Computed values

The point defect Va_Si⁰ (site 2 of 2) in monoclinic Mn2Sr2BaSi4O14 [C2] (46-atom cell) was studied in N12, where its M_tot per cell equals 14 μ_B and its max. atomic spin moment ms equals 3.524 μ_B. Within r2SCAN meta-GGA, the point defect Mn_Ni (site 1 of 2) in alpha-MoNiO4 [C2/m] (1 in 4) is found to have a M_tot per cell of 11.01 μ_B and a max. atomic spin moment ms of 4.352 μ_B. A vanadium atom occupying a cadmium lattice site (next to 4 Te) in rhombohedral ordered Mg0.5Cd0.5Se0.25Te0.75 [R3m] (1 in 8) was studied in GAM, where its M_tot per cell equals 2.928 μ_B and its max. atomic spin moment ms equals 2.680 μ_B. Within r²SCAN+rVV10, the point defect Ti_Ga (site 3 of 6) in monoclinic AlGa6P3As4 [Cm] (1 in 18) is found to have a M_tot per cell of 1 μ_B and a max. atomic spin moment ms of 0.778 μ_B. Within DFT (PBEsol), the point defect Pt_Sc (site 3 of 3) in B-type Sc2O3 (1 in 12) is found to have a M_tot per cell of 1 μ_B and a max. atomic spin moment ms of 0.470 μ_B. The point defect Sb_Si in orthorhombic ZnCu2SiS4 (1 in 4) was studied in BEEF-vdW, where its M_tot per cell equals 0.998 μ_B and its max. atomic spin moment ms equals 0.137 μ_B. The point defect H_i⁰ in orthorhombic CdFr2Se2 [Ibam] (30-atom cell) was studied in r²SCAN+D3(BJ)-ATM, where its M_tot per cell equals 1 μ_B and its max. atomic spin moment ms equals 0.731 μ_B. Within r2SCAN meta-GGA, the point defect Va_Na⁰ in monoclinic GaNaAs [C2/m] (36-atom cell) (remark: doubtful) is found to have a M_tot per cell of 0.000 μ_B and a max. atomic spin moment ms of 0.000 μ_B.